Compound	Space group	System	Functional	Remark	ΔEf [eV/atom]
Mn₆ZnGe	P6̄m2, no. 187	-	r2SCAN meta-GGA	-	-0.03
ordered Ta₀.₅Nb₀.₅Se₄	P422, no. 89	-	DFT (PBEsol)	-	-0.57
Nb₃Au₂	I4/mmm, no. 139	-	PET-MAD-S 1.6 (machine-learned potential)	-	-0.18
Sn₂WSe₄Te₂	P3m1, no. 156	-	rev-vdW-DF2	-	-0.07
CsIBr₆	P1̄, no. 2	P1 before optimization	TM	-	-0.77
KMg₄As₃	R3̄m, no. 166	-	DFT (PBEsol)	-	-0.62
SnZnSSe	P2/m, no. 10	-	DFT (PBEsol)	-	-0.42
CuIrNiAl	Pmmm, no. 47	-	PET-OMat-S (machine-learned potential)	-	-0.39
ordered Ca₂AlGeAs₀.₅P₀.₅	Pm, no. 6	-	MACE-MPA-0 (machine-learned potential)	-	-0.76
CuGaSeTe	R3m	-	r2SCAN+D3(BJ)	-	-0.15
ZrHfMoN₃	I4mm, no. 107	-	WC	doubtful: it includes the strain energy of another functional's geometry	-1.39
AcAgSeO₆	P312, no. 149	-	MACE-MPA-0 (machine-learned potential)	-	-1.39
CaLaGaSi	Amm2, no. 38	-	HSE06 hybrid DFT	-	-0.68
Zn6SnSSe6	R3m	-	r2SCAN meta-GGA	-	-0.58
NaCu₂LaP₂	P3̄m1, no. 164	-	r2SCAN meta-GGA	-	-0.84
MgAlB₄	P6/mmm, no. 191	-	PET-MAD-S 1.6 (machine-learned potential)	-	-0.19
Co2Se3	P21/m	-	DFT (PBEsol)	-	-0.36
MgPb₃S₄	C2/m, no. 12	-	HSE06 hybrid DFT	-	-0.76
GeBi₂S₂Te₂	Pmm2, no. 25	-	r2SCAN meta-GGA	-	-0.14
Cd₃Y₃AgCuZn	P6̄, no. 174	-	AM05	doubtful: it includes the strain energy of another functional's geometry	-0.35
HgAl2Po4	I-4	-	PET-MAD-S 1.6+D3(BJ) (machine-learned potential)	-	-0.20
Hf₄Pd₂AgAu₅	I4mm, no. 107	ordering with I4mm symmetry, 40% of pairs unlike	LAK	doubtful: it includes the strain energy of another functional's geometry	-0.52
MnSe₅F	P1, no. 1	-	rev-vdW-DF2	-	-0.36
Mo2RhCo	P4/mmm	-	RPA@r2SCAN	-	-0.03